Calculated properties

gas-phase reaction SiH3(StBu) → SiH3(SH) + Me2C=CH2
functional: CCSD(T)//PBE0-D3(BJ)
remark: not checked against measurements
enthalpy of activation at 298 K (one step): 233.0 kJ mol⁻¹

gas-phase reaction GaH2(vinyl) → GaH + C2H4
functional: CCSD(T)//PBE0-D3(BJ)
remark: not checked against measurements
enthalpy of activation at 298 K (one step): 253.3 kJ mol⁻¹

gas-phase reaction SiH3Cl → SiHCl + H2
functional: optB88-vdW//PBE0-D3(BJ)
remark: the same calculation in ωB97M-V missed its lab check on main-group barriers
activation enthalpy at 298 K (one step): 236.9 kJ mol⁻¹

gas-phase reaction Ta((CH3)3CN)(N(CH3)2)3 → Ta((CH3)3CN)(CH3NCH2)(N(CH3)2) + HN(CH3)2
functional: optB88-vdW//PBE0-D3(BJ)
remark: the same calculation in ωB97M-V missed its lab check on main-group barriers; the saddle lies below the separated products
activation enthalpy at 298 K (one step): 149.6 kJ mol⁻¹

gas-phase reaction Co(Me-amd)2 → Co(Me-amd)(CH3) + CH3NCNCH3, Me-amd: N,N'-dimethylacetamidinate
functional: RPBE//PBE0-D3(BJ)
remark: the same calculation in ωB97M-V missed its lab check on main-group barriers; a ground state's spin is unsure; a bond opens before this saddle, over an unknown barrier
activation enthalpy at 298 K (one step): 196.0 kJ mol⁻¹

vapor-phase ligand metathesis of WF6 with Zn(C2H5)2 giving W(C2H5)F5 and Zn(C2H5)F
functional: r2SCAN-D4//ωB97X-D3(BJ)
remark: not checked against measurements
298 K activation enthalpy for the singlet channel measured from the separated-reactant asymptote: 47.4 kJ mol⁻¹

gas-phase reaction SiI3N(C(CH3)(NCH3))(CH3) → CH3NC(CH3)NCH2 + SiHI3
functional: rev-vdW-DF2//PBE0-D3(BJ)
remark: the same calculation in ωB97M-V missed its lab check on main-group barriers
activation enthalpy at 298 K (one step): 206.5 kJ mol⁻¹

gas-phase abstraction Ru(PhEt)(chd) + CH3 → Ru(cyclo[CH2CHCHCHCHCH])(PhEt) + CH4, PhEt: ethylbenzene, chd: 1,3-cyclohexadiene
functional: PW6B95-D3(BJ)//ωB97X-D3(BJ)
remark: the same calculation in ωB97M-V missed its lab check on activation energies
enthalpy of the doublet transition state relative to the separated reactants at 298 K: 19.2 kJ mol⁻¹

the gas-phase ligand exchange Ta(CH3)3Cl2 + Si2H6 → TaH(CH3)3Cl + SiH3SiH2Cl
functional: PBE0-D3(BJ)//ωB97X-D3(BJ)
remark: not checked against measurements
298 K activation enthalpy for the singlet channel measured from the separated-reactant asymptote: 96.5 kJ mol⁻¹

gas-phase reaction SiCl3N(C(CH3)(NCH(CH3)2))(CH(CH3)2) → CH3CH(CH3)NC(CH3)NC(CH3)CH3 + SiHCl3
functional: ωB97M(2)//PBE0-D3(BJ)
remark: the same calculation in ωB97M-V missed its lab check on main-group barriers
activation enthalpy at 298 K (one step): 228.0 kJ mol⁻¹

gas-phase reaction MoF6 + Si(OH)(NH2)3 → Mo(OSi(NH2)3)F5 + HF, second reactant: a molecular model of a silanol on nitride; surface modeled: silicon nitride
functional: PBE0-D3(BJ)//ωB97X-D3(BJ)
remark: not checked against measurements
298 K activation enthalpy for the singlet channel measured from the separated-reactant asymptote: 34.5 kJ mol⁻¹

gas-phase reaction HfI4 + Si(NH2)4 → Hf(NHSi(NH2)3)I3 + HI, second reactant: a molecular model of an amino group; surface modeled: silicon nitride
functional: PW6B95-D3(BJ)//ωB97X-D3(BJ)
remark: not checked against measurements; another of the model's groups binds in the highest saddle, which may lie too low
298 K activation enthalpy for the singlet channel measured from the separated-reactant asymptote: -20.0 kJ mol⁻¹

gas-phase reaction VBr4 + H2O → VBr3(OH) + HBr
functional: ωB97M-V//PBE0-D3(BJ)
remark: not checked against measurements; the barrier from the reactants' complex may be much higher
one-step enthalpic barrier at 298 K, measured from the isolated reactants: 42.5 kJ mol⁻¹
ΔG^‡ at 298 K, 1 bar for one step, referenced to isolated reactants: 83 kJ mol⁻¹
ΔG^‡ at 500 K, 1 bar for one step, referenced to isolated reactants: 111 kJ mol⁻¹
ΔG^‡ at 700 K, 1 bar for one step, referenced to isolated reactants: 138 kJ mol⁻¹

gas-phase abstraction Ir(MeCp)(chd) + CH3 → Ir(cyclo[C(CH2)CHCHCHCH])(chd) + CH4, chd: 1,3-cyclohexadiene
functional: ωB97M-V//ωB97X-D3(BJ)
remark: this method missed its lab check on activation energies
enthalpy of the doublet transition state relative to the separated reactants at 298 K: 45.7 kJ mol⁻¹

the gas-phase silylation CrO2Cl2 + SiH4 → CrO2(SiH3)Cl + HCl
functional: CCSD(T)//ωB97X-D3(BJ)
remark: not checked against measurements; a large T1 diagnostic; a lower saddle may exist; its basis overbinds saddles with such heavy atoms, so the barrier is probably too low
298 K activation enthalpy for the singlet channel measured from the separated-reactant asymptote: 134.4 kJ mol⁻¹

gas-phase reaction SiMe3(StBu) → SiMe3(SH) + Me2C=CH2
functional: CCSD(T)//PBE0-D3(BJ)
remark: not checked against measurements
enthalpy of activation at 298 K (one step): 239.3 kJ mol⁻¹

the gas-phase reaction Zn(iPr)2 + HF → Zn(iPr)F + C3H8
functional: CCSD(T)//PBE0-D3(BJ)
remark: not checked against measurements; the barrier from the reactants' complex may be much higher
one-step enthalpic barrier at 298 K, measured from the isolated reactants: 35.4 kJ mol⁻¹

gas-phase reaction CH2CCHC(CH2)OH → CH2CCHCCH + H2O
functional: rev-vdW-DF2//PBE0-D3(BJ)
remark: the same calculation in ωB97M-V missed its lab check on main-group barriers
activation enthalpy at 298 K (one step): 267.6 kJ mol⁻¹

gas-phase reaction Hf(N(CH3)2)4 + cyclo[NHSiH2NHSiH2] → Hf(cyclo[NSiH2NHSiH2])(N(CH3)2)3 + HN(CH3)2, second reactant: a molecular model of a silazane ring of two Si; surface modeled: silicon nitride
functional: ωB97M-V//ωB97X-D3(BJ)
remark: not checked against measurements; a structure keeps a stray imaginary mode
298 K activation enthalpy for the singlet channel measured from the separated-reactant asymptote: -10.2 kJ mol⁻¹

gas-phase protolysis Mo(CH2CHCH2)Cp(CO)2 + N2H4 → Mo(NH2NH)Cp(CO)2 + CH3CHCH2
functional: ωB97M-V//ωB97X-D3(BJ)
remark: this method missed its lab check on activation energies
298 K activation enthalpy for the singlet channel measured from the separated-reactant asymptote: 113.8 kJ mol⁻¹

gas-phase reaction ZnCl(O2CH) → ZnHCl + CO2
functional: PBE0-D3(BJ)
remark: not checked against measurements
enthalpy of activation at 298 K (one step): 138.5 kJ mol⁻¹
ΔS‡ (298 K, 1 bar), one step: 4 J/(mol K)

gas-phase reaction Ru(chd)(CO)2 + Si(OH)(NH2)3 → RuH(OSi(NH2)3)(chd)(CO)2, second reactant: a molecular model of a silanol on nitride; surface modeled: silicon nitride; chd: 1,3-cyclohexadiene
functional: ωB97M-V//ωB97X-D3(BJ)
remark: not checked against measurements; part of the path wasn't followed, so the barrier may be higher
298 K activation enthalpy for the singlet channel measured from the separated-reactant asymptote: 75.9 kJ mol⁻¹

gas-phase reaction Bi(OMe)3 + NH3 → Bi(NH2)(OMe)2 + MeOH
functional: PBE0-D3(BJ)
remark: not checked against measurements; the saddle lies below the separated products; the barrier from the reactants' complex may be much higher
one-step enthalpic barrier at 298 K, measured from the isolated reactants: 24.0 kJ mol⁻¹
entropic term ΔS‡ of the one-step barrier at 298 K and 1 bar, measured from separated reactants: -143 J/(mol K)

silylation channel of the gas-phase MoCl5 + SiHCl3 reaction leading to Mo(SiCl3)Cl4 + HCl
functional: PW6B95-D3(BJ)//ωB97X-D3(BJ)
remark: not checked against measurements
enthalpy of the doublet transition state relative to the separated reactants at 298 K: 97.1 kJ mol⁻¹

the gas-phase reaction ZnH(vinyl) → ZnH2 + C2H2
functional: ωB97M(2)//PBE0-D3(BJ)
remark: not checked against measurements
enthalpy of activation at 298 K (one step): 229.0 kJ mol⁻¹

gas-phase protolysis WH2Cp2 + CH3OH → WH(CH3O)Cp2 + H2
functional: r2SCAN-D4//ωB97X-D3(BJ)
remark: the same calculation in ωB97M-V missed its lab check on activation energies
298 K activation enthalpy for the singlet channel measured from the separated-reactant asymptote: 200.6 kJ mol⁻¹

gas-phase silylation Ni(CH2CHCH2)Cp + Si2H6 → Ni(SiH3)Cp + SiH3CH2CHCH2
functional: PW6B95-D3(BJ)//ωB97X-D3(BJ)
remark: not checked against measurements
enthalpy of activation at 298 K (triplet pathway, from separated reactants): 82.0 kJ mol⁻¹

gas-phase silylation SiHCl3 + SiHCl3 → SiHCl2SiCl3 + HCl
functional: r2SCAN-D4//ωB97X-D3(BJ)
remark: not checked against measurements
298 K activation enthalpy for the singlet channel measured from the separated-reactant asymptote: 250.9 kJ mol⁻¹

gas-phase reaction BiH2(NMe2) → BiH + HNMe2
functional: ωB97M(2)//PBE0-D3(BJ)
remark: not checked against measurements; the products need a change of spin
enthalpy of activation at 298 K (one step): 134.7 kJ mol⁻¹

gas-phase reaction SiH4 + H2S → SiH3(SH) + H2
functional: ωB97M-V//PBE0-D3(BJ)
remark: not checked against measurements; the barrier from the reactants' complex may be much higher
one-step enthalpic barrier at 298 K, measured from the isolated reactants: 205.2 kJ mol⁻¹
ΔG^‡ at 298 K, 1 bar for one step, referenced to isolated reactants: 241 kJ mol⁻¹
ΔG^‡ at 500 K, 1 bar for one step, referenced to isolated reactants: 265 kJ mol⁻¹
ΔG^‡ at 700 K, 1 bar for one step, referenced to isolated reactants: 289 kJ mol⁻¹

gas-phase abstraction reaction of Cl atoms with In(CH3)3 to give In(CH2)(CH3)2 and HCl
functional: CCSD(T)//ωB97X-D3(BJ)
remark: the same calculation in ωB97M-V missed its lab check on activation energies; the saddle lies below the separated products; its basis overbinds saddles with such heavy atoms, so the barrier is probably too low
enthalpy of the doublet transition state relative to the separated reactants at 298 K: -30.9 kJ mol⁻¹

the gas-phase addition MoOF4 + CH3OH → Mo(CH3O)(OH)F4
functional: CCSD(T)//ωB97X-D3(BJ) (ωB97X-V for some structures)
remark: not checked against measurements; its basis overbinds saddles with such heavy atoms, so the barrier is probably too low
298 K activation enthalpy for the singlet channel measured from the separated-reactant asymptote: 88.5 kJ mol⁻¹